Computed values

[r2SCAN] Mg6Ga12Sn (space group R-3): Sn 5p orbital occupancy per atom = 2.7, tin 5p band centre (filled states only, Fermi level at zero) = -3.51 eV
[r2SCAN] Sr2Pd4Zn5 (space group Fmmm): Pd 4d orbital occupancy per atom = 9.6, palladium 4d band centre (filled states only, Fermi level at zero) = -3.07 eV, Zn 3d orbital occupancy per atom = 10, zinc 3d band centre (filled states only, Fermi level at zero) = -7.45 eV
[r2SCAN] Sc3Co2Ga4 (space group C2/m): Sc 3d orbital occupancy per atom = 1.8, scandium 3d band centre (filled states only, Fermi level at zero) = -1.76 eV, Co 3d orbital occupancy per atom = 7.8, cobalt 3d band centre (filled states only, Fermi level at zero) = -2.02 eV, Ga 4s orbital occupancy per atom = 1.2, gallium 4s band centre (filled states only, Fermi level at zero) = -6.70 eV
[r2SCAN] Ba2Ni2CuN2 (space group Cmce): N 2p orbital occupancy per atom = 4.5, nitrogen 2p band centre (filled states only, Fermi level at zero) = -4.56 eV
[r2SCAN] Sc4O5 (space group I4/m): Sc 3d orbital occupancy per atom = 1.5, scandium 3d band centre (filled states only, Fermi level at zero) = -4.94 eV, O 2p orbital occupancy per atom = 5.0, oxygen 2p band centre (filled states only, Fermi level at zero) = -6.44 eV
[r2SCAN] La3RhAu (space group Cmcm): Au 5d orbital occupancy per atom = 9.5, gold 5d band centre (filled states only, Fermi level at zero) = -4.95 eV
[r2SCAN+rVV10] C12H30IKN6O6 (space group R-3): K 3p orbital occupancy per atom = 6.0, mean energy of the filled potassium 3p states measured from the valence band edge = -11.20 eV, C 2p orbital occupancy per atom = 2.6, mean energy of the filled carbon 2p states measured from the valence band edge = -5.32 eV, O 2p orbital occupancy per atom = 4.8, mean energy of the filled oxygen 2p states measured from the valence band edge = -3.48 eV
[r2SCAN] Sr2TeF2 (space group I4/mmm): Te 5s orbital occupancy per atom = 1.9, mean energy of the filled tellurium 5s states measured from the valence band edge = -9.89 eV, Te 5p orbital occupancy per atom = 5.4, mean energy of the filled tellurium 5p states measured from the valence band edge = -1.47 eV, F 2p orbital occupancy per atom = 5.8, mean energy of the filled fluorine 2p states measured from the valence band edge = -5.84 eV
[r2SCAN] SrRhP (space group P213): Rh 4d orbital occupancy per atom = 8.6, rhodium 4d band centre (filled states only, Fermi level at zero) = -2.66 eV, P 3p orbital occupancy per atom = 3.9, phosphorus 3p band centre (filled states only, Fermi level at zero) = -3.73 eV
[r2SCAN] Ag6SnBi (space group P-6m2): Bi 6s orbital occupancy per atom = 1.9, bismuth 6s band centre (filled states only, Fermi level at zero) = -11.19 eV, Bi 6p orbital occupancy per atom = 3.8, bismuth 6p band centre (filled states only, Fermi level at zero) = -3.36 eV
[r2SCAN] In4P6N12S (space group Cm): N 2p orbital occupancy per atom = 4.1, mean energy of the filled nitrogen 2p states measured from the valence band edge = -5.55 eV, S 3p orbital occupancy per atom = 4.6, mean energy of the filled sulfur 3p states measured from the valence band edge = -3.76 eV
[r2SCAN] ZrCrCo (space group Amm2): Zr 4d orbital occupancy per atom = 3.1, zirconium 4d band centre (filled states only, Fermi level at zero) = -2.05 eV, Cr 3d orbital occupancy per atom = 5.1, chromium 3d band centre (filled states only, Fermi level at zero) = -1.88 eV, Co 3d orbital occupancy per atom = 7.7, cobalt 3d band centre (filled states only, Fermi level at zero) = -2.49 eV